Simulation summary

crystal; case; theory; remark; ⁷¹Ga quadrupole coupling constant (C_Q) [MHz]; asymmetry parameter of the nuclear quadrupole interaction
amorphous form of InGaZnO4; "Ga atom (bonded to 4 O; to 5 O without the defect; 2.15 Å from the defect) at an O vacancy (charge +2; the missing O was bonded to 2 Ga and 1 Zn; nearest metals Ga at 2.1 Å, Zn at 2.2 Å, Ga at 2.6 Å, Zn at 3.0 Å and In at 3.2 Å)"; r2SCAN meta-GGA; "such values missed their lab check; a learned potential made the glass"; -13.5; 0.74